crystal  space group  system  method  remark  result  experiment
GaZnScO$_{4}$  R3m  -  DFT-PBEsol  -  volume 11.3 Å³ per atom  -
C$_{2}$H$_{4}$FNS  P$\bar{1}$  -  PET-OMAD-S+D3(BJ) (machine-learned potential)  -  volume 10.8 Å³ per atom  -
AuSn  P4/mmm  -  WC  -  calculated band gap 0.00 eV  AuSn (B8_1, P63/mmc): band gap = 0 eV (a metal, no gap)
AlV$_{3}$N  Cmcm  cell parameters taken from V$_{3}$GaN  hybrid DFT (HSE06)  -  density of states within about 0.2 eV of the Fermi level 0.471 states/eV per atom  -
Ni$_{6}$PdFe$_{5}$  Cmmm  uniaxial strain ∥ [100]: -4.5%  MACE-MPA-0 (machine-learned potential)  -  volume 11.7 Å³ per atom  -
YKCs$_{2}$Br$_{6}$  Fm$\bar{3}$m  (001) biaxial strain, ε = +3.6%  B3PW91  -  calculated band gap 5.76 eV  -
Zr4NiGe  P4/mcc  at 6 GPa  DFT (r2SCAN)  -  volume 18.5 Å³ per atom  -
PtTa  Pm$\bar{3}$m  -  hybrid DFT (HSE06)  doubtful: it includes the strain energy of another functional's geometry  energy of formation -0.35 eV per atom  -